Simulation summary

PET-MAD-S 1.6 (machine-learned potential) run on Zr3Ru3VSi2 (P-62m) (remark: doubtful: the cell and its end members may not have kept one structure) finished: energy relative to the composition-weighted average of ZrRuSi and ZrRuV in their P-62m forms = -41.67 meV per atom
vdW-DF-C09 run on Zr3Ru3V2Si (#174) (remark: doubtful: it includes the strain energy of another functional's geometry) finished: energy relative to the composition-weighted average of ZrRuSi and ZrRuV in their P-62m forms = 26.75 meV per atom